When orthorhombic Cd<sub>4</sub>SSe<sub>2</sub>Te [#38] is calculated with HSE, the computed minimum direct energy gap is 1.068 eV.
When Re3Fe [P63/mmc] (on the lattice of Mn3Fe) is calculated with HSE, the computed energy gap is 0.00 eV.
We ran r²SCAN on tetragonal Ba<sub>4</sub>Zr<sub>3</sub>O<sub>10</sub> [#139] (at 12 GPa) and found that its volume change is -7.023 %.
We ran HSE on tetragonal Sc<sub>2</sub>InAlN<sub>4</sub> [#99] and found that its computed minimum direct energy gap is 1.485 eV.